First-principles data

| Compound | Space group | Functional | Theoretical band gap [eV] |
|---|---|---|---|
| K2TiBr4Cl2 | C2/m | hybrid DFT (HSE06) | 2.64 |
| CaAu2Si | Cmcm | hybrid DFT (HSE06) | 0.00 |